Cs3Au3Bi2 (Cmce); HSE06 with spin-orbit coupling; HSE06 band-gap energy (SOC included) 1.54 eV; VBM spin splitting (HSE06) 0.000 meV; linear-in-k spin-splitting parameter of the valence band edge from HSE06 0.00 eV Å; HSE06 Rashba fraction of the VBM spin texture 0.00 %; HSE06 spin splitting at the conduction band minimum 0.000 meV; linear spin-splitting coefficient at the conduction band minimum (HSE06) 0.00 eV Å
LaBiRuO5 (Pnma); r2SCAN+rVV10; E<sub>f</sub> -1.97 eV/atom
Cd<sub>4</sub>Mg<sub>2</sub>Ge<sub>3</sub> (Immm, no. 71), start: HSE06; G₀W₀@HSE06 with spin-orbit coupling; energy margin of the topological classification (G0W0) 0.14 eV; E<sub>inv</sub> (G0W0, negative for inverted bands) -0.14 eV; lasting inversion energy E<sub>inv</sub> at the G_0W_0 level -0.14 eV
Fe9(OH)27·5H2O (P1); r2SCAN+U+rVV10; calculated band gap 2.44 eV